We ran DD-PBE0 on HSE06 geometries on Mo on Si's site in diamond cubic Si (Fd-3m) (charge 0, spin 1, about Td symmetry, nucleus: Si with 4 Si at 2.35 to 2.36 Å, 3.89 Å from the atom with the most spin, mean of 12 alike) and found that its atomic spin population (Voronoi partitioning) is 0.015 electrons. We ran PBEsol on HSE06 geometries on a F_O-Vac_N pair in sinoite (Si₂N₂O) (charge +1, spin 1/2, about C1 symmetry, nucleus: F with 1 Si at 1.66 Å, part of the defect, 3.23 Å from the atom with the most spin) (remark: this charge is never the stable one) and found that its atomic spin population (Voronoi partitioning) is 0.019 electrons. We ran PBEsol on HSE06 geometries on Mo on Hf's site in monoclinic HfO2 (P21/c) (charge -2, spin 1, about C1 symmetry, nucleus: Hf with 7 O at 1.99 to 2.28 Å, 3.93 Å from the atom with the most spin) (remark: this charge is never the stable one) and found that its atomic spin population (Voronoi partitioning) is 0.013 electrons. We ran r²SCAN on HSE06 geometries on interstitial O in 4H-SiC (P63mc) (4H polytype, charge -1, spin 1/2, about Cs symmetry, nucleus: Si with 1 O at 1.63 Å and 3 C at 1.86 to 1.88 Å, with the most spin) (remark: this charge is never the stable one; probably depends on the cell's size) and found that its atomic spin population (Voronoi partitioning) is 0.199 electrons. We ran DD-PBE0 on HSE06 geometries on Ir_Si in alpha-quartz SiO₂ (P3₂21, no. 154) (charge -3, spin 1, about C1 symmetry, nucleus: Ir with 4 O at 1.91 to 2.18 Å and 1 Si at 2.23 Å, part of the defect and with the most spin) (remark: the ground state is unsure) and found that its atomic spin population (Voronoi partitioning) is 1.565 electrons. When Vac_N in β-Si₃N₄ (P6₃/m, no. 176) (charge -2, spin 1/2, on the N site with 3 Si at a mean 1.74 Å, about Cs symmetry, nucleus: Si with 3 N at 1.83 to 1.91 Å and 2 Si at 2.47 Å, with the most spin) is calculated with PBEsol on HSE06 geometries, the atomic spin population (Voronoi partitioning) is 0.223 electrons. We ran r²SCAN on HSE06 geometries on Ti_Sn in cassiterite (SnO₂) (charge +1, spin 1/2, about C2v symmetry, nucleus: Ti with 6 O at 1.85 to 2.21 Å, part of the defect, 2.21 Å from the atom with the most spin) and found that its atomic spin population (Voronoi partitioning) is -0.023 electrons.